First-principles data

ordered In0.2Ga0.4Al0.4Sb(11-20) surface in R3m, No. 160, thickness t = 4.4 Å
functional: DFT (PBEsol)
surface energy per unit area: 0.5 J/m2

marcasite-type RuSb2 in Pnnm, Co substituting for Ru, 1 in 8
functional: rSCAN
remark: doubtful: it includes the strain energy of another functional's geometry
substitution energy: 0.6 eV

dizirconium silicide(100) surface in I4/mcm, No. 140, thickness t = 13.1 Å
functional: DFT (LDA)
remark: doubtful: it includes the strain energy of another functional's geometry
surface energy per unit area: 2.7 J/m2

ScCdInO4 in R3m, No. 160, V_Cd^0, 49-atom simulation cell
functional: r2SCAN+D3(BJ)-ATM
total spin moment m_s of the cell: 2 μ_B
maximum local spin moment: 0.501 μ_B